{"compound": "hydroxyl-covered wurtzite-type ZnO(0001) bearing 5.6 bridge-bonded OH groups per square nanometer", "system": "Si atom (in SiH3; bonded to 3 H, and to O of the surface) of the adsorbed product of the step O-H* + SiH3(NiPr2) → O-SiH3* + HNiPr2, θ = 0.92 nm⁻²", "method": "HSE06 ΔSCF on r²SCAN+rVV10 geometries", "remark": "not checked against measurements; the slab has an unscreened polarization field; the product may have lower forms", "core-level Si 2p3/2 binding-energy shift (relative to Si bonded to 3 H and N in gaseous SiH3(NiPr2)) [eV]": -1.73}
{"compound": "beta-Si3N4 (0001) (clean surface)", "system": "Si atom (in Cl3Si; bonded to 3 Cl, and to Si of the surface) of the adsorbed product of the step SiCl3* → SiCl2* + Cl* (earlier: Si2Cl6 dissociates at its bond to SiCl3; SiCl3 = trichlorosilyl), θ = 0.67 nm⁻²", "method": "HSE06 ΔSCF on r²SCAN+rVV10 geometries", "remark": "not checked against measurements; the surface is metastable, as it has a lower form; the product may have lower forms", "core-level Si 2p3/2 binding-energy shift (relative to Si bonded to 3 Cl and Si in gaseous Si2Cl6) [eV]": -1.62}
{"compound": "adsorbate-free Cu(100)", "system": "Si atom (in SiH3; bonded to 3 H, and to 4 Cu of the surface; one of 2 alike) of reacted Si2H6 (split into 2 × SiH3 (on Cu)), θ = 0.99 nm⁻²", "method": "PBEsol ΔSCF on r²SCAN+rVV10 geometries", "remark": "not checked against measurements; other products may be lower", "core-level Si 2p3/2 binding-energy shift (relative to Si bonded to 3 H and Si in gaseous Si2H6, after adding the adsorbate-free surface's work function) [eV]": -1.91}
{"compound": "amorphous Ta2O5 with 4.7 OH per nm²", "system": "Si atom (bonded to N and 3 C) of intact adsorbed SiMe3(NMe2), coverage 0.79 per nm²", "method": "r²SCAN ΔSCF on r²SCAN+rVV10 geometries", "remark": "not checked against measurements; one small patch, and a learned potential made the glass; the surface is metastable, as it has a lower form; at best metastable, as a reacted form is lower", "core-level Si 2p3/2 binding-energy shift (relative to Si bonded to N and 3 C in gaseous SiMe3(NMe2)) [eV]": -0.61, "initial-state part of the Si 2p3/2 shift (relative to Si bonded to N and 3 C in gaseous SiMe3(NMe2)) [eV]": 0.50, "final-state (screening) part of the Si 2p3/2 shift (relative to Si bonded to N and 3 C in gaseous SiMe3(NMe2)) [eV]": -1.11}